hexafluoroacetylacetone (enol) adsorbed on bare Ni(111), coverage 1.20 per nm², intact
functional: vdW-DF2
shortest bond from adsorbate C to surface Ni: 2.03 Å

CH<sub>3</sub>CHCH<sub>2</sub> adsorbed on the Al/Ni-terminated NiAl(110) surface
functional: rev-vdW-DF2
shortest bond from adsorbate C to surface Ni: 2.11 Å
longest C-H bond length within the adsorbate: 1.10 Å
longest C-C bond length within the adsorbate: 1.51 Å

CH<sub>3</sub>N(CH<sub>2</sub>)CHCHN(CH<sub>3</sub>)CH<sub>3</sub> on Ni-terminated δ-Ni<sub>2</sub>Si(100), indexed with b < a < c
functional: rev-vdW-DF2
shortest bond from adsorbate C to surface Ni: 1.99 Å
shortest bond from adsorbate H to surface Ni: 1.82 Å
longest C-N bond length within the adsorbate: 1.45 Å
C-C bond length within the adsorbate: 1.42 Å
C-H bond length within the adsorbate: 1.15 Å